First-principles data

Ni2P2O7 (space group C2/m, monoclinic); hybrid DFT (HSE06); calculated band gap E_g 4.95 eV